First-principles data

Compound & Space group & Case & Theory & Remark & Result \\
\hline
Nb$_{3}$PtO$_{8}$ & Cm & - & r²SCAN & - & average DOS within approximately ±0.4 eV of the Fermi level 0.346 states/eV per atom \\
Re$_{3}$P & I$\bar{4}$ & - & BEEF-vdW & - & average DOS within approximately ±0.4 eV of the Fermi level 0.672 states/eV per atom \\
Fe$_{2}$S$_{3}$N & C2/m & C2/m order with 0% unlike pairs & r2SCAN+rVV10 & - & average DOS within approximately ±0.4 eV of the Fermi level 0.250 states/eV per atom; spin polarization ratio near the Fermi energy -66.92 %; maximum local spin moment 1.642 μB; energy relative to the ordered Pm structure 35.67 meV/atom \\
Hf$_{9}$Ni$_{11}$ & I4/m & - & HISS & - & average DOS within approximately ±0.4 eV of the Fermi level 0.392 states/eV per atom \\
C₆H₁₄AgN₄O₁₂ & #2 & - & r²SCAN & - & average DOS within approximately ±0.4 eV of the Fermi level 0.084 states/eV per atom \\
HfScIr$_{2}$ & P4$_{2}$/mmc & - & HSE & doubtful: the cells may differ in a second way, such as a distortion that only some of them made, so their differences needn't come from the stated change & average DOS within approximately ±0.4 eV of the Fermi level 0.561 states/eV per atom \\
GaB$_{5}$P$_{6}$ & P3m1 & -1.5% biaxial strain in the (10-10) plane & HSE & - & average DOS within approximately ±0.4 eV of the Fermi level 0.043 states/eV per atom \\
Ba$_{4}$CuAgAu$_{2}$O$_{8}$ & I4/mmm & at 10 GPa & GGA-PBEsol & doubtful: the average over energy may be far from the value at the Fermi level itself, and can even change the other way & average DOS within approximately ±0.4 eV of the Fermi level 0.559 states/eV per atom \\
Hf$_{3}$TiC$_{2}$S$_{2}$ & P$\bar{3}$m1 & P-3m1 order with 5% unlike pairs & AM05 & - & average DOS within approximately ±0.4 eV of the Fermi level 0.229 states/eV per atom \\
Pt3ZnPbSb & Amm2 & - & GGA-PBEsol & - & average DOS within approximately ±0.4 eV of the Fermi level 0.369 states/eV per atom \\
In$_{2}$BN$_{2}$Sb & P3m1 & - & HSE & - & average DOS within approximately ±0.4 eV of the Fermi level 0.095 states/eV per atom \\
Nb2Re2S5Te3 & P3m1 & +2% biaxial strain in the (0001) plane & r2SCAN+rVV10 & - & average DOS within approximately ±0.4 eV of the Fermi level 0.723 states/eV per atom \\
Mn$_{5}$Co$_{6}$Si & Immm & +4.5% biaxial strain in the (001) plane, other dimensions held & r²SCAN & - & average DOS within approximately ±0.4 eV of the Fermi level 0.745 states/eV per atom; spin polarization ratio near the Fermi energy 42.78 %; maximum local spin moment 3.260 μB \\
MnFe$_{8}$Pd$_{2}$Ni & Pmm2 & +2.4% uniaxial strain along [001] & r²SCAN & - & average DOS within approximately ±0.4 eV of the Fermi level 0.741 states/eV per atom; spin polarization ratio near the Fermi energy -58.00 %; maximum local spin moment 3.206 μB \\
W6CoPtNi4 & Amm2 & -1.5% biaxial strain in the (100) plane & LDA & - & average DOS within approximately ±0.4 eV of the Fermi level 0.788 states/eV per atom \\
BaMg$_{6}$Ag$_{2}$Au$_{2}$ & Amm2 & - & r²SCAN & - & average DOS within approximately ±0.4 eV of the Fermi level 0.486 states/eV per atom \\
CuMoSe$_{4}$ & P1 & P1 order with 50% unlike pairs & GGA-PBEsol & - & average DOS within approximately ±0.4 eV of the Fermi level 0.536 states/eV per atom; E − E(P$\bar{1}$ order, 0% unlike pairs) 17.89 meV/atom \\
W$_{2}$Mo$_{2}$CrN$_{5}$ & P3m1 & at 5 GPa & optB88-vdW & - & average DOS within approximately ±0.4 eV of the Fermi level 0.639 states/eV per atom \\
DyPtSb & I$\bar{4}$m2 & at 6 GPa & MGGAC & - & average DOS within approximately ±0.4 eV of the Fermi level 1.103 states/eV per atom; maximum local spin moment 4.672 μB \\
AlGa3Sn4Se4 & Pm & - & r2SCAN+rVV10 & - & average DOS within approximately ±0.4 eV of the Fermi level 0.206 states/eV per atom \\
Ca$_{4}$FeNi$_{2}$C$_{5}$ & C2/m & +3% biaxial strain in the (001) plane, other dimensions held & GGA-PBEsol & not the ground state & average DOS within approximately ±0.4 eV of the Fermi level 0.428 states/eV per atom; spin polarization ratio near the Fermi energy -49.71 %; maximum local spin moment 1.921 μB; mean in-plane stress (negative in compression) 4.655 GPa \\
Y$_{2}$Au$_{2}$ZnHg$_{2}$ & P1 & - & HSE & doubtful: a label or description may not fit the structure that was computed & average DOS within approximately ±0.4 eV of the Fermi level 0.396 states/eV per atom \\
Ti$_{4}$CoCu$_{8}$Al$_{3}$ & P4/mmm & -0.8% biaxial strain in the (001) plane & r²SCAN & - & average DOS within approximately ±0.4 eV of the Fermi level 0.550 states/eV per atom; spin polarization ratio near the Fermi energy 2.46 %; maximum local spin moment 1.807 μB \\
orthorhombic dimolybdenum carbide & - & +1% biaxial strain in the (100) plane & HSE & - & average DOS within approximately ±0.4 eV of the Fermi level 0.419 states/eV per atom; strain energy 3.814 meV/atom; mean in-plane stress (negative in compression) 5.055 GPa \\
HfZr$_{2}$PdNi$_{3}$Sb$_{4}$ & Pm & - & LDA & - & average DOS within approximately ±0.4 eV of the Fermi level 0.497 states/eV per atom \\
Cr$_{4}$Al$_{11}$ & P$\bar{1}$ & at 12 GPa & PBEsol+SOC & doubtful: the cells may differ in a second way, such as a distortion that only some of them made, so their differences needn't come from the stated change & average DOS within approximately ±0.4 eV of the Fermi level 0.513 states/eV per atom; maximum local spin moment 0.001 μB \\
HfFe$_{2}$Al & P4/mmm & P4/mmm order with 33% unlike pairs & r²SCAN & - & average DOS within approximately ±0.4 eV of the Fermi level 0.882 states/eV per atom; maximum local spin moment 1.557 μB \\
HfPb & Cmcm & - & GGA-PBEsol & - & average DOS within approximately ±0.4 eV of the Fermi level 0.530 states/eV per atom; largest normal-mode wavenumber at the simulation cell's Brillouin-zone center 154.8 cm-1 \\
ZrNi3Ge2 & P63/mmc & - & LDA & - & average DOS within approximately ±0.4 eV of the Fermi level 0.636 states/eV per atom \\
copper thiochromite & I4$_{1}$/amd & -1% biaxial strain in the (001) plane & GGA-PBEsol & - & average DOS within approximately ±0.4 eV of the Fermi level 0.430 states/eV per atom; spin polarization ratio near the Fermi energy 79.62 %; maximum local spin moment 2.614 μB; strain energy 1.768 meV/atom; mean in-plane stress (negative in compression) -1.630 GPa \\
Ca$_{7}$Bi$_{3}$O$_{2}$ & I4/mmm & - & GGA-PBEsol & - & average DOS within approximately ±0.4 eV of the Fermi level 0.427 states/eV per atom; arithmetic mean of the Voigt and Reuss shear moduli 23.33 GPa; E$_{Hill}$ 59.44 GPa; C$_{11}$ 89.08 GPa; C$_{12}$ 34.43 GPa; C$_{13}$ 35.95 GPa \\
Sc$_{3}$UCo$_{6}$Ge$_{2}$ & P3m1 & - & PBEsol+SOC & - & average DOS within approximately ±0.4 eV of the Fermi level 1.110 states/eV per atom \\